Calculated properties

* Zr3O in P6322, (21-31) surface: DFT (r2SCAN) surface formation energy 1.9 J/m2
* ScV2Re3C4 in P63/mmc, (10-12) surface: DFT (r2SCAN) (remark: perhaps lowered by a distortion) surface formation energy 2.6 J/m2